- Dy2TeS2 (Immm): HSE06 with spin-orbit coupling where it matters, at 300 K (remark: without spin-orbit coupling) density of states effective mass of holes calculated with the HSE06 hybrid functional 0.76 m_e
- ordered InSb0.5P0.5 (I-42d): HSE06 with spin-orbit coupling where it matters, at 300 K density of states effective mass of holes calculated with the HSE06 hybrid functional 0.33 m_e
- CuGeAsSe (Pca2_1), carriers: holes: HSE06 with spin-orbit coupling where it matters, at 300 K density of states effective mass of holes calculated with the HSE06 hybrid functional 0.41 m_e
- AgIn2AsTe2 (I-4m2): HSE06 with spin-orbit coupling where it matters, at 300 K density of states effective mass of holes calculated with the HSE06 hybrid functional 0.27 m_e
- BiRhS (P2_13): HSE06 with spin-orbit coupling where it matters, at 300 K density of states effective mass of holes calculated with the HSE06 hybrid functional 1.25 m_e
- Hg2BeTe3 (Cc), carriers: holes: HSE06 with spin-orbit coupling where it matters, at 300 K density of states effective mass of holes calculated with the HSE06 hybrid functional 0.48 m_e
- wurtzite CdTe (P63mc): HSE06 with spin-orbit coupling where it matters, at 300 K density of states effective mass of holes calculated with the HSE06 hybrid functional 0.57 m_e
- Ag2HgGeTeS3 (Cm): HSE06 with spin-orbit coupling where it matters, at 300 K density of states effective mass of holes calculated with the HSE06 hybrid functional 1.65 m_e
- HgCd2Te2S (Cmc2_1): HSE06 with spin-orbit coupling where it matters, at 300 K density of states effective mass of holes calculated with the HSE06 hybrid functional 0.67 m_e
- Ba3Ag2S4 (C2/m): HSE06 with spin-orbit coupling where it matters, at 300 K density of states effective mass of holes calculated with the HSE06 hybrid functional 2.30 m_e
- Ag2CdSiTe4 (I-4), carriers: holes: HSE06 with spin-orbit coupling where it matters, at 300 K density of states effective mass of holes calculated with the HSE06 hybrid functional 0.68 m_e
- B (Pnnm): HSE06 with spin-orbit coupling where it matters, at 300 K density of states effective mass of holes calculated with the HSE06 hybrid functional 2.18 m_e
- CdIn4As4Se (R3m): HSE06 with spin-orbit coupling where it matters, at 300 K density of states effective mass of holes calculated with the HSE06 hybrid functional 0.41 m_e
- stannite Cu2ZnSiTe4: HSE06 with spin-orbit coupling where it matters, at 300 K density of states effective mass of holes calculated with the HSE06 hybrid functional 0.42 m_e
- Cu2ZnSnTe2Se2 (C2): HSE06 with spin-orbit coupling where it matters, at 300 K density of states effective mass of holes calculated with the HSE06 hybrid functional 0.52 m_e
- DyAgSe2 (I41md): HSE06 with spin-orbit coupling where it matters, at 300 K (remark: without spin-orbit coupling) density of states effective mass of holes calculated with the HSE06 hybrid functional 1.54 m_e
- HgCd2TeSe2 (Cmc2_1): HSE06 with spin-orbit coupling where it matters, at 300 K density of states effective mass of holes calculated with the HSE06 hybrid functional 0.68 m_e
- sulvanite-type Cu3NbSe4: HSE06 with spin-orbit coupling where it matters, at 300 K density of states effective mass of holes calculated with the HSE06 hybrid functional 1.17 m_e
- chalcopyrite CdSiAs2 (I-42d): HSE06 with spin-orbit coupling where it matters, at 300 K density of states effective mass of holes calculated with the HSE06 hybrid functional 0.29 m_e
- chalcopyrite AgAlTe2: HSE06 with spin-orbit coupling where it matters, at 300 K density of states effective mass of holes calculated with the HSE06 hybrid functional 0.51 m_e
- Ag2HgGeTe3S (Cm): HSE06 with spin-orbit coupling where it matters, at 300 K density of states effective mass of holes calculated with the HSE06 hybrid functional 0.34 m_e
- In2GeS4 (C2/m): HSE06 with spin-orbit coupling where it matters, at 300 K density of states effective mass of holes calculated with the HSE06 hybrid functional 1.25 m_e
- Ga4GeSb2Te (I-42m): HSE06 with spin-orbit coupling where it matters, at 300 K density of states effective mass of holes calculated with the HSE06 hybrid functional 0.28 m_e
- Tm2TeS2 (Immm): HSE06 with spin-orbit coupling where it matters, at 300 K (remark: without spin-orbit coupling) density of states effective mass of holes calculated with the HSE06 hybrid functional 0.54 m_e
- Th3AsN3 (R3m): HSE06 with spin-orbit coupling where it matters, at 300 K density of states effective mass of holes calculated with the HSE06 hybrid functional 0.72 m_e
- Cu2GaAlS4 (I-4): HSE06 with spin-orbit coupling where it matters, at 300 K density of states effective mass of holes calculated with the HSE06 hybrid functional 1.11 m_e
- ZnAl2GeN4 (I-42m): HSE06 with spin-orbit coupling where it matters, at 300 K density of states effective mass of holes calculated with the HSE06 hybrid functional 3.10 m_e
- CaP (P-62m): HSE06 with spin-orbit coupling where it matters, at 300 K density of states effective mass of holes calculated with the HSE06 hybrid functional 0.58 m_e
- Cu3In2GaSe6 (C2): HSE06 with spin-orbit coupling where it matters, at 300 K density of states effective mass of holes calculated with the HSE06 hybrid functional 0.81 m_e
- ordered ZnTe0.75S0.25 (Pmm2): HSE06 with spin-orbit coupling where it matters, at 300 K density of states effective mass of holes calculated with the HSE06 hybrid functional 0.45 m_e
- Dy4Te3S4 (C2/m): HSE06 with spin-orbit coupling where it matters, at 300 K (remark: without spin-orbit coupling) density of states effective mass of holes calculated with the HSE06 hybrid functional 1.57 m_e
- MgCdGe2P4 (I-4): HSE06 with spin-orbit coupling where it matters, at 300 K density of states effective mass of holes calculated with the HSE06 hybrid functional 0.47 m_e